First-principles data

## gaseous Ti(OMe)4(NHMe2)⁺, doublet, in loosely held pieces, cation of: (dimethylamine)tetramethoxotitanium
ωB97X-D3(BJ) results
remark: DFT may falsely share the charge between the ion's pieces
distance between the closest pair of titanium and oxygen atoms: 1.757 angstrom
R_Ti–N: 3.549 angstrom